{"formula": "Zr2AlC MAX phase", "sg": "P63/mmc", "case": "neutral Zr vacancy, 32-atom cell, from the pure elements", "xc": "r2SCAN meta-GGA", "E_form [eV]": 5.83}
{"formula": "TaCoSb", "sg": "F-43m", "case": "neutral missing Sb atom, 24-atom cell, chemical potentials of the pure elements", "xc": "DFT (PBE)", "E_form [eV]": 0.78}
{"formula": "LiMgN", "sg": "Pnma", "case": "neutral Mg-on-Li antisite, 24-atom cell, from the pure elements", "xc": "DFT (PBEsol)", "E_form [eV]": 1.70}
{"formula": "MgCuAl2", "sg": "Cmcm", "case": "neutral missing Mg atom, 32-atom cell, chemical potentials of the pure elements", "xc": "MACE-MPA-0 (machine-learned potential)", "E_form [eV]": 1.18}
{"formula": "titanium orthosilicate", "sg": "Pnc2", "case": "neutral missing O atom (next to 1 Si and 2 Ti), 24-atom cell, chemical potentials of the pure elements", "xc": "DFT (PBE)", "E_form [eV]": 5.46}
{"formula": "NiCuAl2", "sg": "P4/mmm", "case": "neutral Ni on the Al site, 32-atom cell, chemical potentials of the pure elements", "xc": "DFT (PBE)", "E_form [eV]": 0.34}
{"formula": "Sn2Ge5Si5", "sg": "Pm", "case": "neutral missing Ge atom (site 3 of 5), 24-atom cell, chemical potentials of the pure elements", "xc": "DFT-LDA", "remark": "doubtful", "E_form [eV]": 2.32}
{"formula": "Cd3SSe2", "sg": "Cm", "case": "neutral Se vacancy (site 3 of 4), 36-atom cell, from the pure elements", "xc": "MACE-MPA-0 (machine-learned potential)", "E_form [eV]": 2.56}
{"formula": "HfTa2NbC4", "sg": "P2/m", "case": "neutral missing C atom (next to 1 Hf, 2 Nb and 3 Ta), 32-atom cell, chemical potentials of the pure elements", "xc": "DFT (PBEsol)", "E_form [eV]": 0.42}
{"formula": "titanium monosilicide", "sg": "Cmmm", "case": "neutral missing Ti atom, Si-rich limit, 32-atom supercell", "xc": "DFT (PBE)", "E_form [eV]": 0.57}
{"formula": "ZrTiS4", "sg": "P21/m", "case": "neutral native S interstitial, 24-atom cell, chemical potentials of the pure elements", "xc": "DFT-LDA", "remark": "doubtful: it includes the strain energy of another functional's geometry", "E_form [eV]": 1.07}
{"formula": "In3Ga5As8", "sg": "Amm2", "case": "neutral missing Ga atom (site 3 of 3), 32-atom cell, chemical potentials of the pure elements", "xc": "DFT (PBEsol)", "remark": "doubtful: it includes the strain energy of another functional's geometry", "E_form [eV]": 2.93}
{"formula": "Ge5SiN8", "sg": "I-4", "case": "neutral Ge vacancy (site 2 of 2), 28-atom cell, from the pure elements", "xc": "DFT (PBEsol)", "E_form [eV]": 8.46}
{"formula": "Ga2AlAs2Sb", "sg": "P1", "case": "neutral Ga vacancy (site 2 of 4), 24-atom cell, from the pure elements", "xc": "SevenNet-0 (machine-learned potential)", "E_form [eV]": 1.57}
{"formula": "LaPt5", "sg": "P6/mmm", "case": "neutral B interstitial, 36-atom cell, La-rich", "xc": "PET-OMAD-S (machine-learned potential)", "E_form [eV]": 0.30}
{"formula": "ZnTlGaO4", "sg": "R3m", "case": "neutral missing O atom (next to 1 Zn), 28-atom cell, chemical potentials of the pure elements", "xc": "DFT (PBEsol)", "E_form [eV]": 2.46}
{"formula": "Ga4Al3Sb7", "sg": "R3m", "case": "neutral Sb vacancy (site 3 of 7), 42-atom cell, from the pure elements", "xc": "r2SCAN meta-GGA", "E_form [eV]": 3.82}
{"formula": "Sn5Si7", "sg": "P3m1", "case": "neutral missing Si atom (site 2 of 7), Sn-rich limit, 36-atom supercell", "xc": "DFT (PBE)", "E_form [eV]": 1.71}
{"formula": "SiSn", "sg": "P1", "case": "neutral H interstitial defect, Si-rich limit, 32-atom supercell", "xc": "r2SCAN meta-GGA", "remark": "doubtful: it includes the strain energy of another functional's geometry", "E_form [eV]": 1.13}
{"formula": "cristobalite-like boron phosphate", "case": "neutral missing P atom, 48-atom cell, chemical potentials of the pure elements", "xc": "PBE+D3", "remark": "doubtful: it includes the strain energy of another functional's geometry", "E_form [eV]": 14.65}
{"formula": "InGaSeTe", "case": "neutral missing In atom in a sheet, 36-atom cell, chemical potentials of the pure elements", "xc": "PET-OMAD-S (machine-learned potential)", "E_form [eV]": 1.79}
{"formula": "CdZnSeTe", "sg": "R3m", "case": "neutral missing Cd atom, 28-atom cell, chemical potentials of the pure elements", "xc": "DFT (PBE)", "E_form [eV]": 2.90}
{"formula": "FeNiN", "sg": "P4/mmm", "case": "neutral Fe-on-Ni antisite, 24-atom cell, from the pure elements", "xc": "r2SCAN meta-GGA", "remark": "doubtful: it includes the strain energy of another functional's geometry", "E_form [eV]": 0.31}
{"formula": "HfZrGe2O8", "sg": "I-4", "case": "neutral missing O atom (site 1 of 2), 24-atom cell, chemical potentials of the pure elements", "xc": "DFT (PBE)", "E_form [eV]": 3.78}